First-principles data

transition-state theory on ωB97M-V//r2SCAN+rVV10 gives the reaction O-H* + V(NMe2)4 → O-V(NMe2)3* + HNMe2 (first ligand exchange) on hydroxylated (-111) surface of monoclinic HfO₂, bearing 2.3 terminal and 2.3 bridging OH groups per square nanometre (A = 1.31 nm² per surface cell) (remark: r2SCAN+rVV10 missed its lab check on barriers; a lower path may exist) a log10[k(100 °C)/s⁻¹], starting from the adsorbed state of 8.6, a log10[k(200 °C)/s⁻¹], starting from the adsorbed state of 9.4, a log10[k(300 °C)/s⁻¹], starting from the adsorbed state of 10.0 and a log10[k(400 °C)/s⁻¹], starting from the adsorbed state of 10.4.
harmonic transition-state theory on r2SCAN+rVV10//rev-vdW-DF2 gives the elementary step CHCHCCHCHCHC* + * → CCHCHCHC* + C₂H₂* on Pt(111) (remark: the same calculation in rev-vdW-DF2 missed its lab check on barriers) a log10 of the rate constant of the forward reaction in s⁻¹ at 200 °C of -1.1, a log10 of the rate constant of the forward reaction in s⁻¹ at 300 °C of 1.6, a log10 of the rate constant of the forward reaction in s⁻¹ at 400 °C of 3.5 and a log10 of the reverse reaction rate per site in s⁻¹ at unit coverages and 300 °C of 0.5.
HSE06 ΔSCF on r2SCAN geometries gives a Zn atom (neighbours O at 1.92, 1.92 and 2.06 Å; H at 1.72 Å; nearest metal In at 2.80 Å; 1.72 Å from the defect) at an O vacancy with one H 2.2 Å away (charge -1; as H on metal; the missing O was bonded to 2 In and 1 Ga; the metals nearest to the vacant site are In at 1.4 Å, In at 1.9 Å, Ga at 2.9 Å, Zn at 3.0 Å and Ga at 3.1 Å) in amorphous InGaZnO4 of low density (5.53 g/cm³) (remark: not checked against measurements; a learned potential made the glass; it may ionize in a larger cell; metals trap two of the electrons, and in HSE06 such forms are almost never as stable as charge +1; without the cell's charged background, about 0.2 eV higher per unit of positive charge) a Zn 2p core-level binding energy shift relative to the Zn average in the defect-free film of -0.31 eV.
r2SCAN ΔSCF gives a Ga atom (neighbours O at 1.80, 1.86, 1.86 and 1.98 Å; nearest metal Ga at 2.99 Å; 2.76 Å from the defect) at an O vacancy (charge +2; the missing O was bonded to 2 Ga and 1 Zn; nearest metals Zn at 1.9 Å, Ga at 2.5 Å, Ga at 2.8 Å, Ga at 2.8 Å and Ga at 3.2 Å) in amorphous ternary oxide containing gallium and zinc in a mole ratio of 2 to 1 (remark: not checked against measurements; a learned potential made the glass; without the cell's charged background, about 0.2 eV higher per unit of positive charge) a Ga 2p core-level binding energy shift relative to the Ga average in the defect-free film of 0.37 eV.